Simulation summary

heazlewoodite (Ni₃S₂), (0001)-oriented surface, 7.1 Å thick by SevenNet-l3i5 (machine-learned potential) → surface energy 0.90 J/m2
La2 O6 S1 (space group C2/c), (001)-oriented surface, 12.1 Å thick by DFT (PBE) → ionization energy 4.93 eV